DFT results

Within DFT-PBEsol, the lanthanum indium germanide LaIn2Ge2 (P-3m1, trigonal) is found to have a lowest optical-branch frequency at the BZ center (negative for an imaginary mode) of 69.22 1/cm, a phonon-limited basal-plane resistivity at 300 K of 42.10 uOhm cm, a phonon contribution to the c-axis resistivity at 300 K of 224.2 uOhm cm, a λep of 0.621 and an electron MFP at 300 K of 4.359 nm.
Within DFT-r2SCAN, the magnesium cadmium zinc oxide MgCd2Zn3O6 (P3m1, trigonal) is found to have a lowest optical-branch frequency at the BZ center (negative for an imaginary mode) of 29.56 1/cm, an average κL at 300 K of 10.92 W/(m·K), a phonon thermal conductivity perpendicular to the c-axis at 300 K of 14.17 W/(m·K) and a directionally averaged lattice thermal conductivity at 300 K without isotope scattering of 11.50 W/(m·K).
the strontium zirconium lead oxide Sr2ZrPbO6 (Pm, monoclinic) was studied in DFT-PBEsol, where its lowest optical-branch frequency at the BZ center (negative for an imaginary mode) equals 51.40 1/cm.
MgGeAs2 (I-42d) was studied in PET-OMAD-S (machine-learned potential), where its lowest optical-branch frequency at the BZ center (negative for an imaginary mode) equals 61.10 1/cm.
Within rev-vdW-DF2, Rb2GeClBr3 (Immm, orthorhombic) is found to have a lowest optical-branch frequency at the BZ center (negative for an imaginary mode) of -43.70 1/cm.
Within DFT-r2SCAN, the scandium gallium zinc oxide ScGaZnO4 (R3m, rhombohedral) is found to have a lowest optical-branch frequency at the BZ center (negative for an imaginary mode) of 105.3 1/cm, a ⟨ε∞⟩ of 4.041, a mean long-wavelength refractive index of 2.010 and an extraordinary minus ordinary refractive index of -0.030.
Within DFT-PBEsol, CaLaPd2Sb2 (P-3m1) (on the lattice of BaLaPd2Sb2) is found to have a lowest optical-branch frequency at the BZ center (negative for an imaginary mode) of 21.62 1/cm.
Within DFT-PBEsol, AlB2-type ZrB2 (P6/mmm) (+1% biaxial strain in the (10-10) plane) is found to have a lowest optical-branch frequency at the BZ center (negative for an imaginary mode) of 443.8 1/cm.
Within DFT-r2SCAN, Ga2Al2As3Sb (Amm2) is found to have a lowest optical-branch frequency at the BZ center (negative for an imaginary mode) of 52.48 1/cm, an average κL at 300 K of 29.49 W/(m·K) and a directionally averaged lattice thermal conductivity at 300 K without isotope scattering of 30.05 W/(m·K).
In2O3 (C2/m) was studied in PET-OMat-S (machine-learned potential), where its lowest optical-branch frequency at the BZ center (negative for an imaginary mode) equals 51.33 1/cm.
the silver tungsten sulfide Ag2WS4 (I-42m, tetragonal) (+3% axial strain along [100] at fixed cross-section) was studied in rVV10, where its lowest optical-branch frequency at the BZ center (negative for an imaginary mode) equals 40.81 1/cm.
the lithium copper titanium telluride LiCu3TiTe4 (P-43m, cubic) (+1.5% (111) biaxial strain) was studied in DFT-HSE06, where its lowest optical-branch frequency at the BZ center (negative for an imaginary mode) equals 55.99 1/cm.
Within DFT-PBEsol, ordered Mg0.75Zn0.25O (P-6m2, hexagonal) (+2% [11-20] uniaxial strain) is found to have a lowest optical-branch frequency at the BZ center (negative for an imaginary mode) of 149.0 1/cm, an average κL at 300 K of 27.73 W/(m·K), a phonon thermal conductivity perpendicular to the c-axis at 300 K of 25.81 W/(m·K), a c-axis phonon thermal conductivity κph at T = 300 K of 31.59 W/(m·K) and a directionally averaged lattice thermal conductivity at 300 K without isotope scattering of 28.78 W/(m·K).
SiBiSe3 (R-3, rhombohedral) was studied in r²SCAN+D3(BJ), where its lowest optical-branch frequency at the BZ center (negative for an imaginary mode) equals 31.18 1/cm.
the lanthanum gallium silicide LaGaSi (I41md, tetragonal) was studied in PET-OMAD-S (machine-learned potential), where its lowest optical-branch frequency at the BZ center (negative for an imaginary mode) equals 70.68 1/cm.
Within PET-MAD-S 1.6 (machine-learned potential), ordered CaHf0.5Zr0.5Sb0.5P1.5 (Pm, monoclinic) (+0.5% (001) biaxial strain) is found to have a lowest optical-branch frequency at the BZ center (negative for an imaginary mode) of 69.68 1/cm.
the sodium iridium sulfide NaIrS2 (P63/mmc, hexagonal) was studied in DFT-PBEsol, where its lowest optical-branch frequency at the BZ center (negative for an imaginary mode) equals 22.19 1/cm.
Within DFT-PBEsol, the lanthanum palladium oxide La4Pd3O8 (I4/mmm, tetragonal) is found to have a lowest optical-branch frequency at the BZ center (negative for an imaginary mode) of 21.74 1/cm.
NbCo2Cu (Fm-3m) (+0.75% biaxial strain in the (001) plane) was studied in DFT-PBEsol, where its lowest optical-branch frequency at the BZ center (negative for an imaginary mode) equals 206.3 1/cm.
the tantalum selenide Ta2Se (P4/nmm, tetragonal) (-2.4% [110] uniaxial strain) was studied in HSE06+D3(BJ), where its lowest optical-branch frequency at the BZ center (negative for an imaginary mode) equals 69.50 1/cm.
the yttrium arsenide Y3As2 (R-3m, rhombohedral) was studied in PET-OMat-S (machine-learned potential), where its lowest optical-branch frequency at the BZ center (negative for an imaginary mode) equals 80.04 1/cm.
intermetallic WNi4 (R-3m, rhombohedral) was studied in EAM (force field), where its lowest optical-branch frequency at the BZ center (negative for an imaginary mode) equals 45.78 1/cm.
GeC (P42/mnm) was studied in GFN1-xTB (tight binding), where its lowest optical-branch frequency at the BZ center (negative for an imaginary mode) equals 57.06 1/cm.
Within PET-OMAD-S (machine-learned potential), B5N4P (Imm2) is found to have a lowest optical-branch frequency at the BZ center (negative for an imaginary mode) of 303.3 1/cm.
Within DFT-PBEsol, the cadmium tin selenide Cd5Sn3Se8 (R-3m, rhombohedral) (ε_biax = +3% in the (0001) plane, all other strains zero) is found to have a lowest optical-branch frequency at the BZ center (negative for an imaginary mode) of 26.79 1/cm.
Within DFT-PBEsol, Al2B3As3Sb2 (Imm2, orthorhombic) is found to have a lowest optical-branch frequency at the BZ center (negative for an imaginary mode) of 51.59 1/cm.
Within HISS, SrCuSeF (P4/nmm, tetragonal) (-2% [110] uniaxial strain) is found to have a lowest optical-branch frequency at the BZ center (negative for an imaginary mode) of 65.48 1/cm.
Within DFT-PBEsol, ordered In0.5Al0.5P0.25As0.75 (P-4m2, tetragonal) is found to have a lowest optical-branch frequency at the BZ center (negative for an imaginary mode) of 54.90 1/cm.
the indium zinc tin nitride In2ZnSnN4 (Pm, monoclinic) was studied in DFT-r2SCAN, where its lowest optical-branch frequency at the BZ center (negative for an imaginary mode) equals 83.37 1/cm.
Within DFT-r2SCAN, ordered HfAuIn0.25Ga0.75 (P-43m, cubic) (external pressure of 1 GPa) is found to have a lowest optical-branch frequency at the BZ center (negative for an imaginary mode) of 83.29 1/cm.
Within PET-MAD-S 1.6 (machine-learned potential), the lutetium tungsten nitride LuWN3 (Pm, monoclinic) is found to have a lowest optical-branch frequency at the BZ center (negative for an imaginary mode) of 109.9 1/cm, an average κL at 300 K of 16.14 W/(m·K) and a directionally averaged lattice thermal conductivity at 300 K without isotope scattering of 16.18 W/(m·K).
PbGa2S2Se2 (Cccm, orthorhombic) was studied in DFT-r2SCAN, where its lowest optical-branch frequency at the BZ center (negative for an imaginary mode) equals 17.51 1/cm.